Simulation summary

* an isolated pair of neutral Ti and Zn atoms, lowest electronic state found, relative to the separate atoms: scalar-relativistic LDA (remark: not checked against measurements) interaction energy (1.1 Å apart) 52.87 eV, interaction energy (1.2 Å apart) 33.92 eV, interaction energy (1.3 Å apart) 22.11 eV, interaction energy (1.4 Å apart) 14.57 eV, interaction energy (1.5 Å apart) 9.477 eV, interaction energy (1.6 Å apart) 6.080 eV
* an isolated pair of neutral Na and Br atoms, lowest electronic state found, relative to the separate atoms: scalar-relativistic ωB97M-V (remark: not checked against measurements) interaction energy (0.5 Å apart) 794.5 eV, interaction energy (0.6 Å apart) 466.2 eV, interaction energy (0.7 Å apart) 273.6 eV, interaction energy (0.8 Å apart) 163.1 eV, interaction energy (0.9 Å apart) 101.0 eV, interaction energy (1 Å apart) 65.24 eV
* an isolated pair of neutral Zn and Nb atoms, lowest electronic state found, relative to the separate atoms: scalar-relativistic CCSD(T) (remark: not checked against measurements; less sure, as one determinant describes the pair poorly) interaction energy (1.5 Å apart) 16.54 eV, interaction energy (1.6 Å apart) 11.09 eV
* an isolated pair of neutral O and Xe atoms, lowest electronic state found, relative to the separate atoms: scalar-relativistic MP2 (remark: not checked against measurements) interaction energy (1.8 Å apart) 0.376 eV, interaction energy (2 Å apart) 0.535 eV, interaction energy (2.2 Å apart) 0.897 eV, interaction energy (2.4 Å apart) 0.475 eV, interaction energy (2.6 Å apart) 0.228 eV, interaction energy (2.8 Å apart) 0.095 eV
* an isolated pair of neutral S and Se atoms, lowest electronic state found, relative to the separate atoms: scalar-relativistic LDA (remark: not checked against measurements) interaction energy (0.2 Å apart) 10175.6 eV, interaction energy (0.25 Å apart) 6270.9 eV, interaction energy (0.3 Å apart) 4057.2 eV, interaction energy (0.35 Å apart) 2760.5 eV, interaction energy (0.4 Å apart) 1965.9 eV, interaction energy (0.45 Å apart) 1450.5 eV
* an isolated pair of neutral H and Os atoms, lowest electronic state found, relative to the separate atoms: scalar-relativistic r2SCAN (remark: not checked against measurements; lacks spin-orbit coupling, which matters here) interaction energy (1 Å apart) 6.054 eV, interaction energy (1.1 Å apart) 2.097 eV, interaction energy (1.2 Å apart) -0.316 eV, interaction energy (1.3 Å apart) -1.741 eV
* pair of neutral Ti and Ta atoms in vacuum, lowest-energy state found, with respect to the isolated atoms: scalar-relativistic MP2 (remark: not checked against measurements; lacks spin-orbit coupling, which matters here; far from CCSD(T), as second order isn't enough) interaction energy (1.3 Å apart) 23.53 eV, interaction energy (1.4 Å apart) 11.30 eV, interaction energy (1.5 Å apart) 4.505 eV
* pair of neutral Mn and Lu atoms in vacuum, lowest-energy state found, with respect to the isolated atoms: scalar-relativistic PBE0 (remark: not checked against measurements) interaction energy (0.7 Å apart) 639.8 eV, interaction energy (0.8 Å apart) 355.8 eV, interaction energy (0.9 Å apart) 202.7 eV, interaction energy (1 Å apart) 118.9 eV, interaction energy (1.1 Å apart) 71.27 eV, interaction energy (1.2 Å apart) 43.12 eV